DFT results

Formula & Space group & Functional & Remark & Result \\
\hline
PdPt$_3$Sn$_8$ & #221 & PBEsol & doubtful & density of states within about 0.4 eV of the Fermi level 0.423 states/eV per atom \\
AuIn$_4$ & #88 & SCAN+rVV10 & doubtful: it includes the strain energy of another functional's geometry & formation energy -0.18 eV/atom \\